DFT results

According to LAK on r2SCAN geometries, a Ga atom (neighbours O at 1.85, 1.85 and 1.88 Å; H at 1.64 Å; nearest metal Ga at 3.03 Å; 1.64 Å from the defect) at an O vacancy holding two H (charge +2; as one H on metal and a hydroxyl; the missing O was bonded to 1 In, 1 Ga and 1 Zn; nearest metals Ga at 1.8 Å, In at 2.1 Å, Zn at 2.6 Å, Ga at 3.1 Å and Zn at 3.8 Å) in low-density amorphous InGaZnO₄ (4.75 g/cm³) (remark: such values missed their lab check; a learned potential made the glass) has a ⁷¹Ga NMR quadrupolar coupling parameter C_Q of 11.2 MHz and an electric field gradient asymmetry parameter of 0.55.